DFT results

GaNi2Mo (P4/mmm), same cell size and shape as MoNi2Al | r²SCAN+SOC (remark: doubtful) | Fermi-surface average of v_F 3.501 10⁵ m/s
Sn3Si5GeC3 (Cm), +3% biaxial strain in the (001) plane, other dimensions held | vdW-DF2 | strain energy per atom 20.20 meV atom⁻¹ | average in-plane stress (σ_xx + σ_yy)/2 (tensile > 0) 5.132 GPa
AlW (Pm-3m) | r²SCAN+D3(BJ)-ATM | formation energy from the elements 0.36 eV/atom
PbSe2 (Pa-3), +2.4% biaxial strain in the (111) plane | GFN1-xTB (tight binding) | lowest optical phonon frequency at Γ (imaginary shown as negative) 34.01 cm^-1
AgSrSi3 (I4mm), +2.4% isotropic strain within the (110) plane | PET-MAD-S 1.6 (machine-learned potential) | strain energy per atom 7.085 meV atom⁻¹ | average in-plane stress (σ_xx + σ_yy)/2 (tensile > 0) 2.373 GPa
Sn2Be2P3Sb (C2) | PET-MAD-S 1.6 (machine-learned potential) | volume 21.7 Å3/atom
Ca5VO6 (C2/m) | DFT-r2SCAN (remark: not the ground state) | lowest optical phonon frequency at Γ (imaginary shown as negative) 188.2 cm^-1
GaCuMg2Se4 (I-42m), +2.4% strain along [110], no Poisson relaxation | DFT-r2SCAN | strain energy per atom 3.988 meV atom⁻¹ | σ (uniaxial, tension positive) 2.159 GPa